Simulation summary

The (11-20) surface of BeCdZnSe3 (space group P3m1) (4.0 Å film) was studied in HSE06@PBE, where its E_vac − E_CBM equals 3.21 eV.
Within r²SCAN, cubic NbRu₂Al (space group Fm3̄m) is found to have a density of states within about 0.4 eV of the Fermi energy of 0.068 states/eV per atom.
Within r²SCAN, the (010) surface of orthorhombic ScAlN₂ (space group Pna2₁) (film 3.4 angstroms in thickness) is found to have a calculated direct gap Eg,dir of 2.493 eV.
The (010) surface of marcasite chromium diantimonide (film 13.8 angstroms in thickness) was studied in r²SCAN (remark: not the ground state), where its density of states within about 0.2 eV of the Fermi energy equals 0.432 states/eV per atom, its spin polarization near the Fermi level equals 36.11 % and its maximum spin magnetic moment on a single atom equals 3.507 μB.
As measured, CdO (Fm-3m) has a mean surface energy of 0.5 J/m² (rough surface enthalpy from heat of dissolution of powder, heat of solution calorimetry). The (001) surface of CdO (space group Fm-3m) (21.2 Å film) was studied in PBE+D3(BJ) (remark: doubtful: it includes the strain energy of another functional's geometry), where its surface energy σ equals 0.82 J/m².
Measurements on Ag (Fm-3m) find a mean surface energy of 1.13 J/m². The (0001) surface of hcp silver (film 7.2 angstroms in thickness) was studied in EAM (force field), where its surface energy σ equals 0.62 J/m².
Within r²SCAN, hexagonal lithium disulfide (space group P6̄2m) (remark: doubtful: it includes the strain energy of another functional's geometry) is found to have an enthalpy of formation of -1.05 eV per atom.
Within GGA-PBEsol, orthorhombic ZrPtGe₂ (space group Pmn2₁) is found to have a cell parameter a of 4.075 Å, a cell length b of 6.189 Å and a c-axis lattice parameter of 5.512 Å.
The (100) surface of monoclinic NbMo₅ (space group P2/m) (film 11.0 angstroms in thickness) was studied in r²SCAN, where its calculated bandgap energy equals 0.00 eV.
Within GGA-PBE, the (001) surface of ZrTa2Si6 (space group C222) (6.7 Å film) is found to have a mean nearest-neighbour distance of 2.595 Å, a distance between the top and bottom atomic planes of the slab of 4.580 Å and a shortest interatomic distance d_min of 2.558 Å.
The (112̄0) surface of trigonal Cd₂MgSeTe₂ (space group P3m1) (film 4.5 angstroms in thickness) was studied in HSE06@PBE, where its E_vac − E_CBM equals 3.31 eV.
Substitutional In on the Sb site (In_Sb) in cubic La₄Sb₃ (space group I4̄3d) (1/12 substitution) was studied in LDA (remark: doubtful: it includes the strain energy of another functional's geometry), where its substitutional energy equals 1.73 eV.
rhombohedral InGaSe₂ (space group R3m) was studied in revTPSS, where its harmonic average of the effective mass of holes over crystal directions equals 0.151 m_e.
The (001) surface of orthorhombic Mg₂ZnO₃ (space group Immm) (film 13.6 angstroms in thickness) was studied in GGA-PBE, where its mean nearest-neighbour distance equals 2.076 Å, its distance between the top and bottom atomic planes of the slab equals 12.09 Å and its shortest interatomic distance d_min equals 2.009 Å.
The (010) surface of Na2LiRh3O6 (space group C2/m) (14.1 Å film) was studied in r2SCAN0 (remark: doubtful: the step to a band edge, which was taken from another method's bands, may not hold here), where its E_vac − E_CBM equals 2.47 eV.
monoclinic MgCd₃Zn₄O₈ (space group Cm) was studied in GGA-PBEsol, where its calculated largest Eg near the Fermi energy equals 0.435 eV and its calculated energy gap between occupied and unoccupied states equals 0.435 eV.
trigonal ZrTaAlC (space group P3̄m1) was studied in GGA-PBE, where its enthalpy of formation equals -0.62 eV per atom.
In experiments on Fe (Im-3m), a = 2.866 Å (bcc, polycrystal, 298 K, high-purity vacuum-melted iron) and the density is 7.86 g/cm³ (pure). bcc iron (space group Im3̄m) was studied in GGA-PBEsol, where its cell parameter a equals 2.788 Å, its density equals 8.561 g cm⁻³, its mean nearest-neighbour distance equals 2.414 Å and its shortest interatomic distance d_min equals 2.414 Å.
Within r²SCAN, the (100) surface of monoclinic ZrTiGe₂Si₂ (space group C2) (film 6.6 angstroms in thickness) is found to have a vacuum work function of 4.10 eV.
Within r²SCAN, the (100) surface of orthorhombic TiVO₄ (space group Pmn2₁) (film 5.8 angstroms in thickness) (remark: doubtful: it includes the strain energy of another functional's geometry) is found to have a surface energy σ of 1.15 J/m².
The (112̄0) surface of rhombohedral K₄ZnCSe (space group R3m) (film 5.5 angstroms in thickness) was studied in GGA-PBEsol (remark: doubtful: it includes the strain energy of another functional's geometry), where its surface energy σ equals 0.28 J/m².
A neutral Pt vacancy defect (Vac_Pt) (next to 3 Ge, 1 Si and 4 Ti) in rhombohedral Ti₂Pt₂GeSi (space group R3m) (pure-element reservoirs, 24-atom supercell) was studied in GGA-PBE (remark: doubtful: it includes the strain energy of another functional's geometry), where its ΔEf equals 2.68 eV.
Within LDA, Br substituting for Se (site 3 of 3) in InGa3TeSe3 (space group P3m1) (1 in 12) (remark: doubtful) is found to have a net spin magnetic moment per cell of 0.000 μB and a maximum spin magnetic moment on a single atom of 0.000 μB.
Substitutional Cl on the S site (Cl_S) in a sheet of molybdenum disulfide (4.17% Cl substitution) was studied in GFN1-xTB (tight binding), where its calculated largest Eg near the Fermi energy equals 1.029 eV and its calculated energy gap between occupied and unoccupied states equals 0.000 eV.